Simulation summary

Task: estimate the PBE result for Ti4FeCo3 (Im-3m, #229) (remark: doubtful: it includes the strain energy of another functional's geometry).
Answer: ΔE_mix vs. Pm-3m TiFe and Pm-3m TiCo 1.615 meV atom⁻¹

Q: What does PBE give for Ti2FeCo (P4/mmm, #123) (remark: doubtful: it includes the strain energy of another functional's geometry)?
A: The ΔE_mix vs. Pm-3m TiFe and Pm-3m TiCo is 4.014 meV atom⁻¹.